The (001) face of orthorhombic intermetallic TiW2 in Fmmm (slab thickness = 6.7 Å) was studied in DFT (PBEsol), where its density of states within about 0.2 eV of the Fermi level equals 1.010 states/eV per atom.

The (010) face of orthorhombic intermetallic AuCuSn2 in Pnnm (slab thickness = 10.8 Å) was studied in WC, where its work function equals 4.3 eV.